DFT results

[r²SCAN] lutetium cadmium titanium oxide (Lu2CdTiO6) (space group Cm, monoclinic): volume = 13.2 A^3/atom
[r²SCAN] La4ThP3S2 (space group I4/mmm, tetragonal): volume = 26.4 A^3/atom
[r²SCAN] cobalt nickel hydride (Co2Ni7H) (space group P-31m, trigonal): volume = 9.7 A^3/atom
[r²SCAN+rVV10] Na2Ca(OH)2S·6H2O (space group P4mm, tetragonal): volume = 8.9 A^3/atom
[r²SCAN] manganese antimonide (Mn3Sb2) (space group Ibam, orthorhombic): volume = 21.4 A^3/atom
[r²SCAN] Li2CrHO2 (space group P-3m1, trigonal): volume = 8.6 A^3/atom
[r²SCAN+rVV10] CoC4N3 (space group C2/m): volume = 12.5 A^3/atom
[r²SCAN+U] zinc manganese titanium oxide (ZnMnTiO4) (space group Imma, orthorhombic): volume = 11.2 A^3/atom